Computed values

Formula & Symmetry & Case & Theory & Remark & Relative volume change [%] \\
\hline
SnTi₂Pb₃O₉ & P4/mmm & at p = 6 GPa & DFT-r2SCAN & - & -2.995 \\
ordered Hf₀.₂Zr₀.₈O₂ & R3̄m & at p = 5 GPa & DFT-r2SCAN & - & -1.834 \\
Cu2PbNP & P4/mmm & at 2 GPa & DFT-PBE & - & -2.513 \\
AlAuZnO₄ & R3m & at p = 4 GPa & DFT-PBEsol & - & -2.084 \\
In4NPAs2 & P-42m & at 0.5 GPa & DFT-PBEsol & - & -0.673 \\
Al₂PtMn₆ & P6̄2m & at p = 5 GPa & DFT-PBEsol & doubtful & -1.983 \\
PdAu6AgIn2 & P3m1 & at 4 GPa & DFT-PBE & - & -3.686 \\
ordered W₀.₅Mo₀.₅Co₃ & P6̄m2 & at p = 15 GPa & DFT-PBE & - & -4.855 \\